Computed values

Within HSE06 on r²SCAN geometries, the extrinsic-type stacking fault on the (111) plane of AlSb in F-43m (remark: not checked against measurements) is found to have a fault energy of 25.2 mJ/m².
the I2 intrinsic stacking fault on (0001) in a random hcp Ru0.917Ti0.083 alloy (neglecting segregation) was studied in RPBE on r²SCAN geometries (remark: the same calculation in r2SCAN missed its lab check), where its fault energy equals 447 mJ/m².
Within HSE06 on r²SCAN geometries, the antiphase boundary on (110) in AlAs in F-43m (after sliding sideways from the ideal structure, under 2% tensile biaxial strain in the plane) (remark: not checked against measurements) is found to have a fault energy of 866 mJ/m².
The coherent twin boundary on (111) in Si in Fd-3m (under 3% tensile strain along the plane's normal, counting the work against that constant stress) was studied in HSE06 on r²SCAN geometries (remark: not checked against measurements), where its fault energy equals 11.2 mJ/m².
The intrinsic stacking fault on (111) in GaSb in F-43m (with 10×10²⁰ free holes per cm³) was studied in PBEsol on r²SCAN geometries (remark: not checked against measurements), where its fault energy equals 42.7 mJ/m².
The coherent twin boundary with (111) as the twin plane in GaAs in F-43m (rotation twin, +2% biaxial in-plane strain (tension positive)) was studied in r²SCAN (remark: not checked against measurements), where its fault energy equals 32.6 mJ/m².
Within r²SCAN, the intrinsic SF on (111) in SiC in F-43m is found to have a fault energy of 17.1 mJ/m² and a fault energy before relaxation of 18.9 mJ/m².
The superlattice intrinsic stacking fault on (111) in TiAl in P4/mmm (with a shift of 1/6[11-2]) was studied in r²SCAN (remark: this method missed its lab check; a lower, probably false magnetic state was set aside), where its fault energy equals 197 mJ/m².